Relaxed structures from a DFT study of interstitial C at the Frank partial of interstitial type in C (Fd-3m)

They can include metastable forms and reference structures, such as a clean host or a free molecule. Learned potentials proposed many of the starting structures, and made any amorphous part.

The defect in the dipole's cell (C625, charge +1, net moment 1 μB), relaxed in r2SCAN:
625
Lattice="13.1884 -13.3421 0.0001 13.2961 13.3421 0.0001 0 0 10.0687" pbc="T T T"
C 16.672 -8.158 0.005
C 16.701 -6.633 0.026
C 12.284 -6.457 0.007
C 9.328 -6.069 0.002
C 13.763 -5.956 0.017
C 9.312 -4.503 0.023
C 13.777 -4.411 0.036
C 10.793 -3.913 0.036
C 15.279 -3.944 0.045
C 21.266 -2.535 0.002
C 16.78 -0.201 0.035
C 13.809 1.837 0.047
C 18.266 2.066 0.041
C 15.31 2.378 0.029
C 15.304 3.945 0.015
C 12.329 4.431 0.035
C 16.784 4.537 -0.001
C 12.343 5.97 0.017
C 13.818 6.479 0
C 9.409 6.617 0.036
C 9.443 8.143 0.02
C 18.186 -6.27 0.05
C 18.217 -4.715 0.066
C 19.711 -4.385 0.095
C 19.786 -2.849 0.101
C 15.312 -2.363 0.056
C 10.783 -2.344 0.063
C 7.779 -1.942 0.077
C 16.847 -1.897 0.064
C 12.294 -1.812 0.062
C 12.301 -0.246 0.079
C 13.81 0.269 0.059
C 18.102 0.563 0.058
C 9.313 1.921 0.115
C 10.812 2.391 0.08
C 6.366 2.738 0.09
C 10.836 3.955 0.056
C 6.422 4.315 0.071
C 7.898 4.679 0.069
C 7.929 6.234 0.056
C 9.322 0.305 0.177
C 7.848 -0.165 0.287
C 5.33 -0.9 1.01
C 3.876 -0.721 1.08
C 3.866 0.714 1.102
C 20.841 0.938 1.141
C 13.002 -12.575 1.186
C 15.846 -10.583 1.213
C 11.585 -10.527 1.215
C 13.007 -10.005 1.22
C 8.633 -8.692 1.232
C 13.013 -8.49 1.241
C 10.09 -8.064 1.241
C 7.133 -6.299 1.241
C 7.115 -4.745 1.243
C 4.121 -3.131 1.192
C 23.461 -2.759 1.237
C 5.549 -2.387 1.182
C 23.601 -1.26 1.196
C 22.279 -0.71 1.179
C 22.278 0.735 1.177
C 2.531 1.261 1.156
C 24.919 1.279 1.193
C 20.558 2.415 1.219
C 4.154 3.113 1.228
C 21.986 3.153 1.219
C 18.985 4.775 1.243
C 18.97 6.327 1.238
C 16.029 6.562 1.244
C 16.013 8.088 1.227
C 13.094 8.504 1.24
C 17.471 8.715 1.217
C 13.103 10.018 1.219
C 14.523 10.542 1.2
C 14.495 12.076 1.169
C 13.116 12.586 1.186
C 17.392 -8.729 1.261
C 14.475 -8.01 1.251
C 18.914 -6.863 1.312
C 10.072 -6.533 1.258
C 14.494 -6.486 1.272
C 15.981 -6.055 1.285
C 11.544 -5.96 1.269
C 20.426 -4.968 1.326
C 16.009 -4.498 1.304
C 11.539 -4.413 1.289
C 17.502 -4.088 1.322
C 8.566 -4.033 1.285
C 13.035 -3.889 1.297
C 21.968 -3.124 1.26
C 8.534 -2.417 1.323
C 13.043 -2.333 1.313
C 10.034 -1.83 1.333
C 14.56 -1.828 1.317
C 14.552 -0.253 1.32
C 16.043 0.281 1.322
C 11.555 1.851 1.333
C 16.05 1.88 1.302
C 13.059 2.355 1.309
C 17.535 2.505 1.304
C 13.069 3.91 1.292
C 8.617 4.086 1.333
C 17.523 4.087 1.274
C 14.558 4.441 1.274
C 10.105 4.507 1.313
C 5.696 4.928 1.309
C 14.558 5.985 1.258
C 10.131 6.056 1.294
C 11.614 6.496 1.275
C 7.204 6.831 1.321
C 11.635 8.017 1.257
C 8.724 8.715 1.281
C 17.549 -2.47 1.354
C 10.057 -0.234 1.393
C 11.553 0.278 1.352
C 7.081 2.092 1.417
C 8.578 2.496 1.367
C 19.052 -2.111 1.457
C 7.117 0.435 1.661
C 19.141 -0.537 1.913
C 5.73 -0.066 2.159
C 20.433 0.041 2.308
C 4.635 1.048 2.348
C 13.673 -12.062 2.444
C 3.357 -2.725 2.439
C 3.251 -1.24 2.371
C 21.519 -1.055 2.428
C 1.863 -0.75 2.412
C 1.855 0.758 2.421
C 22.875 1.253 2.443
C 13.711 -10.524 2.473
C 10.865 -10.03 2.479
C 15.154 -10.044 2.479
C 10.836 -8.526 2.496
C 15.191 -8.545 2.504
C 16.674 -8.153 2.521
C 12.286 -7.984 2.504
C 7.866 -6.736 2.502
C 16.704 -6.624 2.542
C 12.284 -6.458 2.523
C 9.328 -6.069 2.52
C 13.763 -5.955 2.534
C 9.312 -4.504 2.54
C 6.379 -4.314 2.489
C 6.322 -2.757 2.476
C 21.266 -2.526 2.522
C 24.265 -0.75 2.455
C 24.259 0.762 2.453
C 4.861 2.518 2.479
C 22.751 2.741 2.472
C 19.776 2.782 2.492
C 15.298 3.95 2.535
C 19.722 4.341 2.495
C 16.777 4.553 2.523
C 21.184 5.069 2.494
C 12.343 5.97 2.533
C 16.768 6.106 2.507
C 13.818 6.479 2.516
C 18.236 6.764 2.495
C 13.82 8.002 2.499
C 9.44 8.148 2.537
C 18.215 8.298 2.483
C 10.92 8.549 2.516
C 15.268 8.548 2.483
C 10.96 10.048 2.496
C 15.242 10.049 2.46
C 12.401 10.534 2.478
C 12.444 12.072 2.453
C 18.187 -6.256 2.565
C 18.217 -4.687 2.582
C 13.775 -4.413 2.552
C 19.697 -4.339 2.605
C 10.792 -3.914 2.553
C 15.274 -3.942 2.564
C 19.765 -2.762 2.644
C 15.295 -2.372 2.581
C 10.782 -2.345 2.579
C 7.779 -1.942 2.594
C 16.799 -1.897 2.606
C 12.29 -1.813 2.578
C 16.773 -0.274 2.621
C 12.293 -0.246 2.594
C 13.791 0.268 2.578
C 13.799 1.838 2.566
C 9.312 1.92 2.631
C 18.31 2 2.559
C 10.811 2.391 2.596
C 15.297 2.382 2.552
C 6.366 2.739 2.607
C 10.835 3.955 2.571
C 6.421 4.317 2.587
C 12.328 4.431 2.551
C 7.898 4.681 2.585
C 7.927 6.24 2.573
C 9.408 6.621 2.552
C 18.222 0.229 2.746
C 9.322 0.305 2.693
C 7.848 -0.165 2.803
C 5.33 -0.9 3.527
C 3.877 -0.72 3.597
C 3.866 0.714 3.619
C 20.769 0.895 3.631
C 13 -12.575 3.706
C 15.847 -10.583 3.73
C 11.585 -10.528 3.733
C 13.007 -10.005 3.738
C 8.629 -8.697 3.749
C 4.121 -3.13 3.709
C 5.55 -2.386 3.699
C 23.586 -1.257 3.716
C 22.253 -0.713 3.696
C 22.229 0.724 3.676
C 2.532 1.261 3.673
C 24.915 1.278 3.713
C 20.541 2.394 3.727
C 4.154 3.114 3.744
C 21.98 3.144 3.735
C 16.012 8.092 3.745
C 17.471 8.717 3.734
C 13.103 10.018 3.736
C 14.523 10.542 3.717
C 14.494 12.076 3.686
C 13.114 12.586 3.704
C 17.393 -8.728 3.777
C 13.013 -8.491 3.758
C 10.088 -8.067 3.758
C 14.474 -8.01 3.767
C 18.914 -6.858 3.826
C 10.07 -6.535 3.775
C 14.493 -6.487 3.788
C 7.132 -6.299 3.758
C 15.979 -6.055 3.802
C 11.542 -5.962 3.786
C 20.42 -4.95 3.838
C 7.115 -4.744 3.76
C 16.003 -4.501 3.822
C 11.537 -4.415 3.806
C 17.493 -4.087 3.843
C 8.565 -4.033 3.802
C 13.03 -3.892 3.814
C 21.965 -3.122 3.778
C 23.456 -2.758 3.755
C 8.533 -2.417 3.84
C 13.034 -2.336 3.832
C 10.032 -1.831 3.85
C 14.541 -1.833 3.836
C 14.52 -0.255 3.834
C 15.997 0.269 3.836
C 11.549 1.852 3.85
C 16.037 1.872 3.806
C 13.05 2.357 3.825
C 17.536 2.48 3.795
C 13.064 3.912 3.808
C 8.617 4.084 3.848
C 17.52 4.082 3.775
C 14.553 4.446 3.791
C 10.104 4.507 3.829
C 18.983 4.774 3.757
C 5.696 4.931 3.824
C 14.555 5.988 3.775
C 10.131 6.056 3.81
C 18.969 6.327 3.754
C 11.613 6.496 3.791
C 16.025 6.568 3.761
C 7.201 6.839 3.831
C 11.635 8.017 3.773
C 13.094 8.504 3.756
C 8.722 8.718 3.797
C 17.527 -2.479 3.882
C 10.054 -0.234 3.909
C 11.543 0.278 3.868
C 7.081 2.091 3.934
C 8.578 2.496 3.883
C 19.017 -2.091 4.011
C 7.117 0.435 4.178
C 18.976 -0.405 4.409
C 5.731 -0.066 4.676
C 20.349 0.056 4.822
C 3.251 -1.24 4.888
C 21.47 -1.058 4.943
C 1.862 -0.75 4.929
C 1.855 0.758 4.937
C 4.635 1.047 4.865
C 13.673 -12.063 4.96
C 13.71 -10.525 4.99
C 10.861 -10.034 4.994
C 15.153 -10.045 4.995
C 10.833 -8.529 5.012
C 15.19 -8.546 5.021
C 16.673 -8.155 5.037
C 12.284 -7.986 5.021
C 7.865 -6.737 5.018
C 12.282 -6.46 5.04
C 9.327 -6.07 5.036
C 6.379 -4.314 5.006
C 6.322 -2.757 4.993
C 3.357 -2.725 4.957
C 21.257 -2.532 5.038
C 24.257 -0.751 4.97
C 24.241 0.759 4.964
C 22.843 1.246 4.951
C 4.861 2.518 4.996
C 22.743 2.735 4.985
C 19.765 2.776 5.001
C 15.293 3.953 5.047
C 19.718 4.338 5.008
C 16.773 4.557 5.029
C 21.181 5.067 5.009
C 16.766 6.107 5.018
C 13.816 6.48 5.033
C 18.235 6.765 5.01
C 13.819 8.003 5.016
C 18.215 8.298 4.999
C 10.92 8.547 5.031
C 15.268 8.548 5.001
C 10.96 10.047 5.011
C 15.242 10.049 4.978
C 12.4 10.534 4.994
C 12.439 12.072 4.968
C 16.703 -6.628 5.058
C 18.186 -6.262 5.079
C 13.76 -5.958 5.05
C 18.216 -4.697 5.095
C 9.31 -4.504 5.057
C 13.771 -4.416 5.07
C 19.697 -4.348 5.116
C 10.789 -3.915 5.071
C 15.268 -3.946 5.082
C 15.283 -2.375 5.101
C 10.778 -2.346 5.097
C 7.779 -1.942 5.111
C 16.784 -1.894 5.121
C 12.282 -1.815 5.096
C 12.28 -0.245 5.11
C 16.671 -0.238 5.115
C 13.764 0.266 5.091
C 13.788 1.839 5.08
C 9.312 1.921 5.148
C 18.247 2.028 5.057
C 10.809 2.391 5.113
C 15.286 2.386 5.061
C 6.367 2.738 5.123
C 10.834 3.955 5.089
C 6.422 4.315 5.102
C 12.326 4.432 5.068
C 7.898 4.678 5.098
C 12.342 5.97 5.05
C 7.928 6.234 5.084
C 9.408 6.618 5.066
C 9.441 8.145 5.051
C 19.757 -2.765 5.168
C 9.321 0.305 5.211
C 7.848 -0.165 5.321
C 18.044 0.383 5.353
C 5.33 -0.9 6.045
C 3.877 -0.721 6.114
C 3.866 0.714 6.136
C 12.996 -12.576 6.218
C 15.846 -10.584 6.247
C 11.582 -10.529 6.248
C 4.121 -3.13 6.226
C 5.55 -2.386 6.217
C 23.578 -1.259 6.226
C 22.239 -0.72 6.206
C 22.208 0.718 6.189
C 20.733 0.881 6.163
C 2.532 1.26 6.19
C 24.909 1.276 6.223
C 20.537 2.391 6.239
C 21.976 3.141 6.246
C 14.522 10.542 6.234
C 14.493 12.076 6.202
C 13.112 12.586 6.218
C 13.005 -10.007 6.254
C 8.627 -8.699 6.263
C 17.391 -8.732 6.293
C 13.011 -8.493 6.275
C 10.087 -8.068 6.274
C 14.473 -8.013 6.284
C 18.914 -6.871 6.339
C 10.069 -6.536 6.292
C 14.491 -6.49 6.305
C 7.132 -6.299 6.275
C 15.977 -6.061 6.318
C 11.541 -5.963 6.303
C 20.428 -4.992 6.34
C 7.114 -4.744 6.277
C 16.002 -4.508 6.336
C 11.535 -4.417 6.324
C 8.565 -4.033 6.319
C 13.027 -3.895 6.332
C 21.969 -3.131 6.293
C 23.457 -2.762 6.269
C 13.029 -2.34 6.35
C 14.483 -0.256 6.35
C 15.913 0.259 6.331
C 16.008 1.888 6.318
C 13.049 2.358 6.344
C 17.517 2.543 6.289
C 4.153 3.112 6.261
C 13.064 3.913 6.326
C 17.509 4.1 6.286
C 14.552 4.446 6.308
C 10.104 4.507 6.346
C 18.981 4.778 6.269
C 5.695 4.925 6.339
C 14.555 5.988 6.293
C 10.131 6.055 6.327
C 18.969 6.328 6.27
C 11.613 6.496 6.309
C 16.026 6.566 6.278
C 7.206 6.818 6.337
C 11.635 8.016 6.29
C 16.012 8.09 6.262
C 13.093 8.504 6.273
C 8.725 8.706 6.31
C 17.471 8.716 6.251
C 13.102 10.017 6.253
C 17.496 -4.104 6.352
C 17.544 -2.495 6.387
C 8.533 -2.417 6.358
C 10.032 -1.831 6.369
C 14.528 -1.838 6.352
C 10.053 -0.234 6.43
C 11.543 0.279 6.389
C 11.549 1.852 6.369
C 8.578 2.496 6.401
C 8.617 4.085 6.365
C 19.076 -2.175 6.52
C 7.082 2.091 6.451
C 7.117 0.435 6.695
C 18.114 0.362 6.999
C 5.731 -0.066 7.193
C 19.143 -0.626 7.346
C 3.251 -1.24 7.405
C 1.862 -0.751 7.445
C 20.437 0.054 7.407
C 4.635 1.047 7.383
C 13.671 -12.064 7.475
C 13.709 -10.526 7.506
C 10.86 -10.034 7.51
C 15.151 -10.048 7.512
C 15.188 -8.55 7.538
C 10.832 -8.529 7.529
C 12.283 -7.987 7.538
C 7.865 -6.737 7.535
C 6.379 -4.314 7.523
C 6.322 -2.758 7.511
C 3.357 -2.725 7.474
C 21.504 -1.066 7.482
C 24.255 -0.752 7.483
C 16.744 -0.25 7.513
C 1.854 0.757 7.453
C 24.245 0.759 7.474
C 22.852 1.247 7.46
C 18.292 2.007 7.483
C 4.86 2.517 7.513
C 22.742 2.736 7.499
C 19.769 2.779 7.499
C 19.719 4.339 7.52
C 16.774 4.555 7.548
C 21.182 5.067 7.524
C 16.767 6.106 7.54
C 18.235 6.764 7.528
C 13.82 8.002 7.534
C 18.215 8.297 7.517
C 10.921 8.546 7.549
C 15.268 8.547 7.518
C 10.961 10.047 7.528
C 15.242 10.048 7.495
C 12.4 10.533 7.51
C 12.438 12.072 7.483
C 16.67 -8.161 7.554
C 16.698 -6.639 7.574
C 12.282 -6.461 7.557
C 18.182 -6.28 7.594
C 9.327 -6.07 7.553
C 13.759 -5.96 7.567
C 18.214 -4.735 7.604
C 9.311 -4.504 7.574
C 13.771 -4.418 7.586
C 19.718 -4.434 7.603
C 15.268 -3.953 7.595
C 10.79 -3.915 7.588
C 19.783 -2.946 7.634
C 21.269 -2.563 7.559
C 15.291 -2.379 7.608
C 10.78 -2.345 7.616
C 7.779 -1.942 7.629
C 16.8 -1.922 7.608
C 12.286 -1.814 7.615
C 12.285 -0.245 7.636
C 13.773 0.268 7.615
C 13.792 1.84 7.601
C 10.811 2.391 7.632
C 15.289 2.389 7.578
C 6.366 2.738 7.641
C 10.835 3.955 7.607
C 15.294 3.953 7.566
C 6.422 4.314 7.621
C 12.327 4.431 7.586
C 7.899 4.678 7.617
C 12.343 5.97 7.568
C 7.93 6.232 7.603
C 13.817 6.479 7.552
C 9.41 6.616 7.585
C 9.443 8.142 7.569
C 9.322 0.306 7.73
C 9.312 1.921 7.667
C 7.848 -0.165 7.839
C 5.33 -0.9 8.562
C 3.876 -0.721 8.631
C 12.999 -12.576 8.734
C 4.121 -3.131 8.744
C 5.549 -2.387 8.734
C 19.038 -1.066 8.726
C 22.264 -0.715 8.735
C 3.866 0.714 8.653
C 22.256 0.728 8.714
C 20.808 0.922 8.686
C 2.531 1.26 8.707
C 24.914 1.277 8.739
C 14.494 12.076 8.718
C 13.114 12.586 8.734
C 15.846 -10.584 8.764
C 11.583 -10.529 8.764
C 13.005 -10.007 8.771
C 8.63 -8.695 8.781
C 17.391 -8.731 8.812
C 13.01 -8.494 8.792
C 10.088 -8.066 8.792
C 14.47 -8.016 8.802
C 10.071 -6.534 8.809
C 14.488 -6.496 8.823
C 7.132 -6.3 8.792
C 15.969 -6.073 8.836
C 11.543 -5.961 8.821
C 7.115 -4.745 8.794
C 11.538 -4.414 8.841
C 8.565 -4.034 8.837
C 13.034 -3.89 8.849
C 21.975 -3.131 8.812
C 23.462 -2.762 8.789
C 23.593 -1.26 8.752
C 16.048 0.292 8.82
C 16.051 1.879 8.822
C 20.542 2.406 8.753
C 17.539 2.474 8.789
C 4.153 3.112 8.779
C 21.979 3.149 8.764
C 13.067 3.911 8.845
C 17.527 4.076 8.795
C 14.557 4.443 8.827
C 18.985 4.771 8.785
C 14.557 5.986 8.812
C 10.132 6.054 8.845
C 18.97 6.325 8.787
C 11.614 6.495 8.827
C 16.028 6.564 8.797
C 11.636 8.016 8.808
C 16.013 8.089 8.781
C 13.094 8.504 8.791
C 8.728 8.706 8.833
C 17.471 8.715 8.769
C 13.103 10.017 8.77
C 14.523 10.542 8.751
C 18.914 -6.869 8.861
C 20.434 -4.991 8.868
C 15.992 -4.531 8.853
C 17.472 -4.148 8.868
C 17.52 -2.587 8.884
C 8.533 -2.417 8.876
C 19.093 -2.439 8.904
C 13.042 -2.334 8.866
C 10.033 -1.831 8.886
C 14.559 -1.829 8.865
C 14.549 -0.252 8.854
C 10.056 -0.234 8.948
C 11.549 0.278 8.908
C 11.553 1.852 8.888
C 13.056 2.357 8.863
C 8.579 2.496 8.919
C 8.618 4.085 8.884
C 10.105 4.507 8.864
C 5.696 4.925 8.859
C 7.207 6.82 8.868
C 7.082 2.092 8.969
C 7.117 0.435 9.213
C 5.73 -0.066 9.71
C 19.152 -0.19 9.8
C 3.251 -1.24 9.922
C 4.634 1.047 9.9
C 13.672 -12.063 9.993
C 13.709 -10.525 10.024
C 10.864 -10.03 10.028
C 15.152 -10.046 10.03
C 10.835 -8.526 10.047
C 6.379 -4.315 10.04
C 6.322 -2.758 10.028
C 3.357 -2.725 9.991
C 21.501 -1.041 9.998
C 1.862 -0.75 9.963
C 24.27 -0.751 10.003
C 20.49 0.176 9.966
C 1.854 0.758 9.971
C 24.261 0.762 9.997
C 22.877 1.254 9.986
C 4.86 2.518 10.031
C 22.749 2.742 10.018
C 19.775 2.788 10.04
C 19.721 4.341 10.044
C 21.184 5.069 10.044
C 18.237 6.761 10.045
C 18.215 8.296 10.034
C 15.268 8.547 10.035
C 10.963 10.046 10.047
C 15.242 10.048 10.012
C 12.403 10.533 10.029
C 12.447 12.072 10.002
C 15.189 -8.548 10.056
C 12.285 -7.984 10.056
C 7.865 -6.737 10.053
C 16.772 6.098 10.055
C 13.82 8.002 10.051
C 10.921 8.547 10.067
